Task: estimate the HSE06 result for the point defect Rh_In in ordered In0.75Al0.25As (P-43m, No. 215) (atomically ordered alloy) (remark: spin-orbit coupling matters here, and is left out; less sure for a partly filled d or f shell; a charge may not be stable).
Answer: (+2/+1) thermodynamic transition level above the valence band edge 0.02 eV and (+2/+1) thermodynamic transition level below the conduction band edge 1.02 eV

Task: estimate the optB86b-vdW on r²SCAN geometries result for dissolved Cd in Al2Au (Fm-3m, No. 225) (Δμi ≤ 0 and vacancy E_f ≥ 0 as the only bounds on the rich limits, no limits from other compounds) (remark: the same calculation in r2SCAN missed its lab check).
Answer: equilibrium activation energy Q for diffusion via Al vacancies in the Au-rich limit, measured from its lowest-energy site 1.93 eV and activation energy for Al-vacancy-mediated diffusion at equilibrium under Al-rich conditions, referenced to the most stable site 2.59 eV

Task: estimate the PBE0-D3(BJ)//ωB97X-D3(BJ) result for the gas-phase formation of SiHBr3 and GeH3Br from SiBr4 and GeH4 via ligand exchange (remark: not checked against measurements).
Answer: 298 K reaction enthalpy 6.2 kJ mol⁻¹

Q: What does HSE06 on r²SCAN geometries give for an O atom (bonded to 1 In and 2 Ga; 2.85 Å from the defect) at an O vacancy (charge +2; the missing O was bonded to 1 In and 2 Ga; nearest metals Ga at 2.6 Å, In at 2.7 Å, In at 2.9 Å, Ga at 2.9 Å and Ga at 3.5 Å) in amorphous indium gallium oxide with an atomic In:Ga ratio of 2:1 (remark: such values missed their lab check; a learned potential made the glass; includes a lasting rearrangement of the glass)?
A: The electric quadrupole coupling constant C_Q of the O-17 nucleus is 6.08 MHz.